DFT results

| Compound | Space group | System | Theory | Result |
|---|---|---|---|---|
| NbO(AsO4) | Pnma | - | r2SCAN meta-GGA | magnetic moment 0.00 μB per atom |
| AcTaO4 | P21/c | (012) surface | r2SCAN meta-GGA | surface energy γ 0.95 J m-2 |
| Rb3BiO3 | P213 | - | HSE06 hybrid DFT | theoretical smallest direct gap 4.31 eV |
| Y10AlGe5 | Amm2 | - | r2SCAN meta-GGA | D_calc 5.18 g/cm3; energy relative to competing phases 5 meV atom⁻¹; E_coh per atom 4.84 eV atom⁻¹; density of states at the Fermi level 0.49 per eV per atom |